First-principles data

isolated Au_ad on Cu(111) (biaxial tension, ε = 3%); r2SCAN+rVV10; shortest adatom–Cu bond length at the saddle point of the hop with the lowest activation energy 2.44 angstrom; zTS − z_top(clean) for the lowest-barrier hop 1.93 angstrom; net atomic charge from Bader analysis at the saddle of the easiest hop -0.36 e; magnitude of the Hirshfeld atomic spin population N↑ − N↓ of the adatom at the easiest hop's saddle point 0.00 μB